First-principles data

crystal, case, functional, remark, ΔE_mix vs. isostructural 2D BaSnPCl and 2D BaZrPCl [meV atom⁻¹]
Ba4Zr3SnP4Cl4, isolated sheet, SevenNet-l3i5 (machine-learned potential), doubtful: the cell and its end members may not have kept one structure, -35.19
Ba4ZrSn3P4Cl4, isolated sheet, GGA-PBE, doubtful: it includes the strain energy of another functional's geometry, 10.36